Computed values

Within a mean-field microkinetic model on optB88-vdW//rev-vdW-DF2 (worse than guessing on published processes), an AB-type thermal ALD process for Mo on Mo(110) (A = Mo((CH3)3CN)2(N(CH3)2)2, B = SiH(CH3)3) (doses: 10 Pa for 2 s then 100 Pa for 10 s, with 5 s purges) (remark: this model missed its lab check; the model has no sink for the precursor's carbon, so any that stays limits growth; saturation is unsure, as dense layers rebuild the surface; no growth of Mo, with solid C favoured; that may be false, as this functional puts deposition too far uphill) is found to have a net growth per cycle (GPC) of Mo at 100 °C of 0.00 atoms/nm², a net growth per cycle (GPC) of Mo at 200 °C of 0.00 atoms/nm², a net growth per cycle (GPC) of Mo at 300 °C of 0.00 atoms/nm² and a net growth per cycle (GPC) of Mo at 400 °C of 0.00 atoms/nm².